Formula, Case, Method, Remark, Result
adsorbed AlCl3 on the clean (001) surface of C54-TiSi2, "coverage 0.64 per nm², reacted: 3 of its Cl on 1 Ti, its Al on 2 Si and 2 Ti, inserted into a surface bond, and in the surface 2 Si-Si and 2 Si-Ti bonds opened and 1 Si-Ti and 1 Si-Si bonds formed", r2SCAN+rVV10, "not checked against measurements; the thin slab distorts; counts from the monomer, though the vapour can be largely dimers; the surface is metastable, as it has a lower form; other products may be lower", energy change on reactive adsorption of the gas-phase molecule (negative if exothermic) -3.14 eV
gas-phase reaction WO2F2 + NH3 → WO2F(NH2) + HF, -, transition-state theory on ωB97M(2)//PBE0-D3(BJ), not checked against measurements; the saddle lies below the separated products; the barrier from the reactants' complex may be much higher, "log10(k_obs/s⁻¹) under pseudo-first-order conditions, 100 Pa co-reactant, 200 °C -0.9; log10(k_obs/s⁻¹) under pseudo-first-order conditions, 100 Pa co-reactant, 300 °C -0.3; log10(k_obs/s⁻¹) under pseudo-first-order conditions, 100 Pa co-reactant, 400 °C 0.2"
near-interface Si dangling bond (three Si–C back bonds) in SiO2/4H-SiC(1-100) after F addition, 0.3 Å into the 4H-SiC from interface 1, HSE06, "one site in one model; the site was built around H, so may be tight; a lower structure may be missing; not checked against measurements", "reaction energy of defect passivation against molecular F2, with the Fermi level half the band gap above the 4H-SiC valence band edge (positive if endothermic, negative if exothermic) -5.58 eV; passivation reaction energy (negative if exothermic) from HF, releasing 1/2 H2 (Fermi level at mid-gap of 4H-SiC) -2.67 eV"
gas-phase dissociative electron attachment e⁻ + AlCl3(NHMe2) → AlCl2(NHMe2) + Cl⁻, -, ωB97M-V//ωB97X-D3(BJ), not checked against measurements, 0 K thermochemical limit for the reaction 1.93 eV